Calculated properties

Task: estimate the optB88-vdW result for a neutral S-site vacancy (V_S) (site 2 of 3) in HfZrS3Te (No. 156) (vs. pure elements, 24 atoms/cell) (remark: doubtful: it includes the strain energy of another functional's geometry).
Answer: E_form 4.21 eV